KNaSrTaO<sub>4</sub>F [P2<sub>1</sub>/c] was studied in r2SCAN, where its bulk modulus equals 44 GPa.

NiCuBi [Fm-3m] was studied in r²SCAN+rVV10, where its magnetic moment equals 0.00 μB/atom.